Calculated properties

- hydroxylated (101) face of α-cristobalite SiO2 with 4.9 OH nm⁻² present as single silanols, band of the Si-O stretch of OH bonded to Si (mixed with the bend of OH bonded to Si; motion of the slab's own bonds; 7 modes per cell) at the reacting site before the step O-SiMe3* + WF6 → O-WF5* + SiMe3F (earlier: SiMe3(NMe2) binds at O-H and loses NMe2 as HNMe2), computational cell 1.6 nm² in area: rev-vdW-DF2 (remark: such values missed their lab check in r2SCAN+rVV10) harmonic wavenumber (intensity-weighted mean) 896 cm-1
- gaseous FeCl2, name: iron dichloride: binary-encounter-Bethe (BEB) theory on G0W0 levels//ωB97X-D3(BJ) (remark: not checked against measurements) peak total electron-impact ionization cross section 10.1 Å², electron energy at the peak of the ionization cross section 76 eV
- near-interface hydrogen interstitial in a-Al2O3/bixbyite-In2O3(001), 2.6 Å into bixbyite In2O3 from interface 2, bonded to 1 O in charge state +1 and to 1 In in charge state -1: TASK (remark: one site in one model; shallow levels aren't counted) stable charge across the gap of bixbyite In2O3 1 e
- HfO2 [Pca21], N on O's site next to N on O's site, charge +1, at a 3-fold site of O, C1 symmetry: RPBE at r2SCAN's lattice bond length N-N (at the defect) 1.387 Å
- F-covered Si(100)-p(2×1) with all dimers doubly occupied (one F per dimer Si), surface Si atom (bonded to 3 Si, and to Ru of the adsorbate; 2.6 Å below the adsorbate-free surface's top heavy atom) beside reacted RuO4 (split into O2Ru (on Si) and 2 × O (on Si)), coverage = 0.85/nm2: r2SCAN ΔSCF on r2SCAN+rVV10 geometries (remark: its lab check passed, but had no case like this; other products may be lower) core-level Si 2p3/2 binding energy (from the vacuum level of the adsorbate-free surface, calibrated to one measured line) 105.65 eV, core-level Si 2p3/2 binding-energy shift (relative to the substrate's own line) 0.11 eV, initial-state part of the Si 2p3/2 shift (relative to the substrate's own line) 0.10 eV, final-state (screening) part of the Si 2p3/2 shift (relative to the substrate's own line) 0.01 eV
- bare (-111) surface of monoclinic ZrO2, band of the rock of CH3 bonded to Si (mixed with the antisymmetric Si-C stretch of CH3 bonded to Si; the lower in wavenumber of 2 such; 2 modes per cell) at the reacting site after the step SiMe3(NMe2) → SiMe3* + NMe2*, computational cell 1.3 nm² in area: r2SCAN+rVV10 (remark: not checked against measurements; the product may have lower forms) infrared intensity (per cell, field normal to the surface) 0.7 km/mol
- C-type Y2O3, zirconium–fluorine defect pair (ZrY–FO), charge +1, spin 1/2, on the Y site with 6 O at a mean 2.28 Å, about C1 symmetry, nucleus: Y with 6 O at 2.25 to 2.34 Å, 3.48 Å from the atom with the most spin: HSE (remark: hardly checked against measurements for such a metal; the isotropic part lacks core polarization) principal ⁸⁹Y hyperfine value (smallest in size) -6.90 MHz, principal ⁸⁹Y hyperfine value (middle in size) -7.18 MHz, principal ⁸⁹Y hyperfine value (largest in size) -7.98 MHz
- CH2CH2OH* on hfac-precovered Ir(111) (1.9 hfac/nm²), 1.61 nm² cell, hfac: hexafluoroacetylacetonate: r2SCAN+rVV10//rev-vdW-DF2 (remark: the same calculation in rev-vdW-DF2 missed its lab check on clean surfaces; the clean surface's cell may differ in width) change in adsorption energy from the clean surface (positive if weaker) -0.28 eV
- clean α-Al2O3(0001), reaction Al* + 3 HCl(g) + NMe3(g) → Al vacancy holding 3 H + AlCl3(NMe3)(g) at a top Al atom (originally bonded to 3 O), periodic surface cell, 1.37 nm² in area: ωB97M-V//r2SCAN+rVV10 (remark: not checked against measurements) overall reaction energy per atom removed -3.21 eV
- AlN (0001) face with adsorbed fluorine (F/top-layer Al atomic ratio = 0.75), C atom (bonded to 3 H and Ga, and to Al of the surface; C-Ga 2.00 Å, C-surface Al 2.13 Å) of intact adsorbed GaMe3, coverage = 1.00/nm2: HSE06 ΔSCF on r2SCAN+rVV10 geometries (remark: not checked against measurements; the slab has an unscreened polarization field; at best metastable, as a reacted form is lower; a bond of the surface opens) core-level C 1s binding-energy shift (relative to C bonded to 3 H and Ga in gaseous GaMe3) 0.71 eV
- the reaction CH3CH(CH3)NCH2* → CH3CH(CH3)NCH* + H* on Al-terminated NiAl(100): harmonic transition-state theory on r2SCAN+rVV10//rev-vdW-DF2 (remark: the same calculation in rev-vdW-DF2 missed its lab check on barriers) log10 of the forward rate constant in s⁻¹ (200 °C) 7.3, log10 of the forward rate constant in s⁻¹ (300 °C) 8.4, log10 of the forward rate constant in s⁻¹ (400 °C) 9.1, log10 of the backward rate constant in s⁻¹ (300 °C, per site at unit coverages) 4.4, log10 of the reaction probability per collision from the gas (300 °C) 0.0
- 4H-SiC [P63mc], silicon–germanium defect pair (SiC–GeSi), hk pair with h on the Si sublattice and k on the C sublattice, net magnetic moment 1 μB when the charge is +1 and 0 μB when it is 0: DD-r2SCAN (remark: the same atoms are lower as another defect; such values missed their lab check) relaxation energy (charge +1, from the geometry of charge 0) 0.30 eV, Huang Rhys factor (charge +1, from the geometry of charge 0) 4.5, effective phonon energy (charge +1, along the +1/0 configuration coordinate) 57 meV, relaxation energy (charge 0, from the geometry of charge +1) 0.36 eV, Huang Rhys factor (charge 0, from the geometry of charge +1) 4.9, effective phonon energy (charge 0, along the +1/0 configuration coordinate) 65 meV
- clean (10-10)-oriented GaN surface, surface N atom (bonded to 3 Ga, and to In of the adsorbate; level with the adsorbate-free surface's top heavy atom) beside intact adsorbed InMe3, coverage = 1.01/nm2: PBEsol ΔSCF on r2SCAN+rVV10 geometries (remark: its lab check passed, but had no case like this; at best metastable, as a reacted form is lower) core-level N 1s binding energy (from the vacuum level of the adsorbate-free surface, calibrated to one measured line) 401.89 eV, core-level N 1s binding-energy shift (relative to the substrate's own line) -0.19 eV